Simulation summary

At the PET-OMAD-S (machine-learned potential) level, Na8Se3O [Pm-3m, cubic] (remark: doubtful: the cell and its end members may not have kept one structure) shows a ΔH_mix relative to Na2Se (Fm-3m) and Na2O (Fm-3m) of 64.61 meV atom⁻¹.